Calculated properties

- am-InGaZnO4, O atom (bonded to 2 Ga and 1 Zn; 2.87 Å from the defect) at an O vacancy (charge 0; the missing O was bonded to 3 In and 1 Ga; nearest metals Ga at 1.4 Å, In at 1.9 Å, In at 2.2 Å, In at 2.6 Å and Ga at 3.4 Å): DFT-r2SCAN (remark: not checked against measurements; a learned potential made the glass; with the core hole its sign may differ) initial-state contribution to the O 1s binding energy shift from the average over O atoms in the defect-free film 0.37 eV, initial-state oxygen 1s core-electron binding energy minus that of the same atom without the defect -0.14 eV